Computed values

A (11-20) slab of Ba1 Bi1 Pt1 (P6_3/mmc, hexagonal) (9.4 Å film) was studied in r²SCAN, where its surface formation energy equals 0.64 J/m2.
Within HSE06, N substituting for O (N_O) (site 3 of 9) in La3 O9 Sc2 Y1 (Cm, monoclinic) (1 in 27) (remark: doubtful) is found to have a calculated widest band gap in the vicinity of the Fermi level of 2.489 eV.
Within GW (G₀W₀@r2SCAN), S1 Se3 Sr4 (P2/c, monoclinic) is found to have a calculated widest band gap in the vicinity of the Fermi level of 3.538 eV and a calculated electronic gap between occupied and empty levels of 3.538 eV.
Within PBEsol, Ba3 Ca1 S4 (Cmmm, orthorhombic) is found to have a K0 of 49 GPa.
A (100) slab of MoSi2-type Au2Al (10.0 Å film) was studied in r²SCAN, where its D(E) averaged from about 0.2 eV below to about 0.2 eV above EF equals 0.314 states/eV per atom.
Within r2SCAN+rVV10, a (001) slab of Cu1 Ni2 (I4_1/amd, tetragonal) (10.5 Å film) is found to have a magnetic moment per atom of 0.40 Bohr magnetons per atom.
Within HSE06, Al3 As3 In2 Sb2 (Imm2, orthorhombic) is found to have a calculated widest band gap in the vicinity of the Fermi level of 1.022 eV and a calculated electronic gap between occupied and empty levels of 1.022 eV.
CdZn3S3Se (Cm) was studied in Stillinger-Weber (force field), where its volume per atom equals 21.8 Å3/atom.
Within PBEsol, K2CuIrH6 (P-3m1) is found to have an electron band mass of 0.71 m0.
Ge substituting for Si (site 1 of 3) in La2Pt3AgSi4 (P-4m2) (12.5% Ge) was studied in HSE06, where its D(E) averaged from about 0.4 eV below to about 0.4 eV above EF equals 0.334 states/eV per atom.
Within HSE06, a neutral Ni vacancy (V_Ni) (5-fold site) in La2 Mg1 Ni3 Sb4 (P-4m2, tetragonal) (30-atom cell) is found to have a D(E) averaged from about 0.4 eV below to about 0.4 eV above EF of 0.283 states/eV per atom.
Sr substituting for Mg (Sr_Mg) (site 2 of 2) in Mg2 O6 Sc1 W1 (R3, rhombohedral) (1 in 8) was studied in PBEsol, where its substitution energy E_sub equals 0.18 eV.
A (001) slab of Ba3 Sr1 (Cmcm, orthorhombic) (10.3 Å film) was studied in PET-OMAD-S (machine-learned potential), where its surface formation energy equals 0.23 J/m2.
Within PBEsol, a (100) slab of Al1 B2 Cr2 (Cmmm, orthorhombic) (7.3 Å film) is found to have a D(E) averaged from about 0.2 eV below to about 0.2 eV above EF of 0.522 states/eV per atom, a DOS spin polarization near EF of 43.40 % and a maximum spin magnetic moment on a single atom of 1.879 μ_B.
Within N12-SX, a (010) slab of Ca1 Rb2 S4 Zn2 (C2/m, monoclinic) (7.9 Å film) is found to have a CBM depth below vacuum of 2.24 eV.
S substituting for Br (S_Br) (site 1 of 2) in Br3 F1 Pd1 Tl2 (Amm2, orthorhombic) (1 in 12) was studied in optPBE-vdW (remark: doubtful: the moment doesn't fit the electron count, so bands are partly filled on this k-mesh), where its calculated widest band gap in the vicinity of the Fermi level equals 0.279 eV and its calculated electronic gap between occupied and empty levels equals 0.000 eV.
Within PBEsol, Hf2TiNi2 (C2/m) is found to have a D(E) averaged from about 0.4 eV below to about 0.4 eV above EF of 1.049 states/eV per atom.
Within HSE03, a neutral Ir vacancy (V_Ir) (next to 1 Fe, 7 Ir and 4 Ru) in Fe1 Ir4 Ru1 (Pmmm, orthorhombic) (36-atom cell) is found to have a D(E) averaged from about 0.4 eV below to about 0.4 eV above EF of 0.761 states/eV per atom, a DOS spin polarization near EF of -4.32 % and a maximum spin magnetic moment on a single atom of 3.516 μ_B.
Within PBEsol, Mn substituting for Co (Mn_Co) (site 3 of 4) in Co1 Fe1 (P4mm, tetragonal) (1 in 16) is found to have a cell length a of 2.796 Å, a lattice parameter c of 11.25 Å, a doped-site bond distance d_avg, averaged over the 8 nearest neighbours of 2.431 Å and a relative change in volume per atom of 0.135 %.
A (100) slab of Al1 In1 S2 (I4/mcm, tetragonal) (3.9 Å film) was studied in LDA, where its surface formation energy equals 0.47 J/m2.
A neutral Cu vacancy (V_Cu) in Ba1 Cu2 F2 S2 Sr1 (P4mm, tetragonal) (32-atom cell) was studied in r²SCAN (remark: doubtful), where its total spin magnetic moment of the cell equals 0.333 μ_B and its maximum spin magnetic moment on a single atom equals 0.027 μ_B.
Within r2SCAN+SOC, C substituting for N (C_N) in Ag1 Hf2 N1 Zr1 (P2/m, monoclinic) (1 in 6) is found to have a D(E) averaged from about 0.4 eV below to about 0.4 eV above EF of 0.474 states/eV per atom.
Within HSE06, Zn substituting for Ga (site 1 of 3) in Ga3AlN3P (Pm) (1 in 12) is found to have a calculated widest band gap in the vicinity of the Fermi level of 0.407 eV and a calculated electronic gap between occupied and empty levels of 0.000 eV.
Within HSE06, Ti substituting for vanadium (Ti_V) (site 2 of 2) in Mo1 Si8 V2 W1 (P2/m, monoclinic) (1 in 4) (remark: doubtful: it includes the strain energy of another functional's geometry) is found to have a substitution energy E_sub of 0.27 eV.
Within r²SCAN, a neutral Gd vacancy in Gd3Cu3Sb4 (I-43d) (40-atom cell, from the pure elements) is found to have a formation energy of 4.22 eV.
A two-dimensional structure of Ge1 Mg1 O3 (P2_1/m, monoclinic) (2 layers) was studied in r2SCAN+rVV10, where its CBM depth below vacuum equals 4.17 eV.
Neutral Y on the Pd site (Y_Pd) (3-fold site) in P3 Pd6 Y2 (P31m, trigonal) (33-atom cell, from the pure elements) was studied in r²SCAN, where its formation energy equals 0.09 eV.
Ga substituting for Au (Ga_Au) in Au2 In2 Sn1 (P-3m1, trigonal) (1 in 12) was studied in r²SCAN, where its substitution energy E_sub equals 0.44 eV.
Within r²SCAN, a (100) slab of In1 Ni2 Pu2 (P4/mbm, tetragonal) (3.5 Å film) (remark: not the ground state) is found to have a D(E) averaged from about 0.2 eV below to about 0.2 eV above EF of 0.813 states/eV per atom, a DOS spin polarization near EF of 46.84 % and a maximum spin magnetic moment on a single atom of 5.413 μ_B.
Within PBEsol, Ni substituting for Ta in Ta2Co (I4/mcm) (1 in 16) is found to have a D(E) averaged from about 0.4 eV below to about 0.4 eV above EF of 0.906 states/eV per atom.
Neutral Hf on the Al site (Hf_Al) in Al1 C2 Hf4 Te1 (P-6m2, hexagonal) (32-atom cell, from the pure elements) was studied in PET-OMat-S (machine-learned potential), where its formation energy equals 1.39 eV.
Within HSEsol, Al2 Ca4 Cu3 Zn3 (Pm, monoclinic) is found to have a calculated VBM–CBM gap of 0.00 eV.